Calculated properties

1. (0001)-oriented Mn6O12Te surface [R-3]: r²SCAN surface energy σ 0.4 J/m²
2. FeMn3Rh6 [Cm]: r²SCAN density ρ 10.09 g/cm3, signed distance to the hull of all other phases (positive above) 81 meV per atom, cohesive energy per atom 4.94 eV per atom, Fermi-level density of states 0.80 per eV per atom
3. TlLaS2 [R-3m], (0001) surface: r2SCAN+rVV10 ionisation energy 4.8 eV
4. B4NiV4 [Immm]: GGA-PBEsol V/N 9 A^3/atom